DFT results

Calculations on CaFeMnP<sub>2</sub> (space group I-4m2, tetragonal) with PBEsol yield a lattice parameter along the a axis of 3.836 Å, a cell parameter along the c axis of 9.671 Å, a ρ of 4.966 g/cm3, a nearest-neighbor distance averaged over all atoms of 2.366 Å and a shortest interatomic distance of 2.201 Å.
Calculations on CdInO<sub>4</sub>Sc (space group R3m, rhombohedral) with PBE0+D3(BJ)-ATM yield a calculated band gap of 3.52 eV.
With PBEsol, we obtain for Nb substituting for Hf in C15 HfZn2 (space group Fd-3m) (1 in 8) a lattice parameter along the a axis of 7.208 Å, an avg. dopant–NN distance (16 neighbors) of 2.998 Å and a change in cell volume per atom of -1.059 %.
Calculations on a BGaN<sub>2</sub>(11-20) slab (space group R3m, rhombohedral) (8.6 Å film) with PET-OMat-S (machine-learned potential) yield a specific surface energy of 0.70 J m-2.